Computed values

compound	space group	system	functional	remark	result
Ge$_{3}$N$_{4}$	I$\bar{4}$3d	-	LDA	-	effective mass of electrons 0.25 mₑ
FeCo4	Immm	(001) surface, 6.3 Å film	vdW-DF-cx	doubtful: it includes the strain energy of another functional's geometry	specific surface energy 3.24 J/m^2
InAl2SbAs2	Imm2	(100) surface, 10.5 Å film	HSE06	-	calculated E$_{g}$ 1.22 eV
W2Mo2Te5Se3	-	sheet	vdW-DF-cx	doubtful: it includes the strain energy of another functional's geometry	ΔE$_{mix}$ vs. isostructural 2D WMoTe$_{4}$ and 2D WMoSe$_{4}$ 12.63 meV atom⁻¹
Mn-Fe-Pt-Ni compound MnFePtNi$_{9}$	Amm2	-	SevenNet-0 (machine-learned potential)	-	bulk modulus 195 GPa
LuAuGe	P63mc	(11-20) surface, 6.7 Å film	PBE	-	N(E) within ~0.2 eV of E$_{F}$ 0.606 states/eV per atom
Mg$_{4}$SnSiO$_{8}$	F$\bar{4}$3m	-	PBE	-	calculated largest energy gap near the Fermi level 2.981 eV; calculated energy separation between the highest filled and lowest empty states 2.981 eV
Pt-Cd-Ga compound Pt$_{2}$Cd$_{3}$Ga	Pn$\bar{3}$m	-	PBEsol	doubtful	N(E) within ~0.4 eV of E$_{F}$ 0.379 states/eV per atom
Cu-Al compound Cu$_{2}$Al$_{3}$	P$\bar{3}$m1	(10$\bar{1}$0) face, thickness t = 10.8 Å	PBEsol	-	N(E) within ~0.2 eV of E$_{F}$ 0.363 states/eV per atom
Al$_{2}$GaP$_{2}$As	Imm2	(010) face, thickness t = 11.7 Å	PBE	-	specific surface energy 0.91 J/m^2
TaAsP	C2/m	-	r2SCAN	-	formation enthalpy -0.64 eV/atom
Tl$_{2}$Ga$_{2}$SeTe$_{3}$	Fmm2	neutral Te vacancy defect (VTe) (site 2 of 2), 32-atom host supercell	PBEsol	-	calculated largest energy gap near the Fermi level 0.208 eV; calculated energy separation between the highest filled and lowest empty states 0.208 eV
NaBiSeTe	R3m	(11-20) surface, 8.7 Å film	LAK	doubtful: it includes the strain energy of another functional's geometry	specific surface energy 0.28 J/m^2
GeSiN$_{2}$O	P2$_{1}$	(001) face, thickness t = 9.7 Å	HSE06@PBE	-	VBM depth below vacuum 7.42 eV
cesium potassium lead bromide (CsKPb$_{2}$Br$_{6}$)	Amm2	-	PET-MAD-S 1.6 (machine-learned potential)	-	formation enthalpy -1.57 eV/atom
Ta-Ti-Mo compound TaTiMo$_{10}$	I4/mmm	-	MACE-MPA-0 (machine-learned potential)	-	V/N 15.9 Å³/atom
ordered Si$_{1.5}$Ge$_{0.5}$C	C2	(100) face, thickness t = 15.2 Å	PBE+D3(BJ)	doubtful: the gap is so narrow that the bands may be crossed or inverted	calculated E$_{g}$ 0.03 eV
ordered Ge$_{0.75}$Si$_{0.25}$	P3m1	-	PBE	-	unit-cell edge length a 4.005 Å; cell parameter along the c axis 6.609 Å
antifluorite Be$_{2}$C	-	substitutional P on the C site (PC), 1 out of 8	r2SCAN	-	calculated largest energy gap near the Fermi level 0.818 eV; calculated energy separation between the highest filled and lowest empty states 0.000 eV
Ru	-	(10$\bar{1}$0) face, thickness t = 11.6 Å	PBE	-	N(E) within ~0.2 eV of E$_{F}$ 1.210 states/eV per atom
zirconium platinum germanide (ZrPtGe$_{2}$)	Pmn2$_{1}$	-	MACE-MPA-0 (machine-learned potential)	-	highest phonon frequency at q = 0 for the cell used in the calculation 209.5 1/cm
Pt-Fe compound Pt$_{3}$Fe	P4/mmm	neutral Pt vacancy defect (VPt) (site 2 of 2), 32-atom host supercell	PBE	-	mean radial displacement of the defect's first coordination shell (positive outward) -0.056 Å; maximum host-atom displacement 0.058 Å
CsLiBr2	P4/nmm	-	revPBE+D3(BJ)	-	V/N 33.6 Å³/atom
Sc4AlN5	Immm	(010) surface, 6.7 Å film	HSE03	-	electron affinity 2.77 eV
ordered FeSe$_{0.5}$Te$_{0.5}$	P4mm	-	LDA	-	N(E) within ~0.2 eV of E$_{F}$ 0.811 states/eV per atom; average Fermi velocity 2.676 10⁵ m/s; spin polarisation near the Fermi level 17.10 %; max. atomic spin moment m$_{s}$ 2.181 Bohr magnetons
LiBSiO4	I-4	Zn substituting for B, 1 in 5	r2SCAN	-	net magnetic moment of the simulation cell (spin only) 1 Bohr magnetons; max. atomic spin moment m$_{s}$ 0.138 Bohr magnetons
Al$_{3}$AsSb$_{2}$	Imm2	(010) face, thickness t = 6.4 Å	rSCAN	-	VBM depth below vacuum 5.44 eV
strontium gold silicide (SrAuSi$_{3}$)	I4mm	substitutional As on the Si site (AsSi) (5-fold site), 1 out of 15	r2SCAN	-	N(E) within ~0.4 eV of E$_{F}$ 0.247 states/eV per atom
Lu$_{2}$Si$_{2}$O$_{7}$	C2/m	(110) face, thickness t = 10.7 Å	PBE	-	mean nearest-neighbor separation 1.742 Å; extent of the slab's atomic coordinates along the surface normal 9.627 Å; shortest nearest-neighbor distance 1.628 Å
nickel indium antimonide (Ni$_{2}$InSb)	Pmn2$_{1}$	(100) face, thickness t = 7.7 Å	LDA	-	N(E) within ~0.2 eV of E$_{F}$ 0.545 states/eV per atom
monoclinic LiBO$_{2}$	-	(010) face, thickness t = 6.6 Å	LAK	-	VBM depth below vacuum 6.76 eV
half-Heusler ScPtSb	F-43m	Zr substituting for Sc, 1 in 16	PBE	-	calculated largest energy gap near the Fermi level 0.688 eV; calculated energy separation between the highest filled and lowest empty states 0.000 eV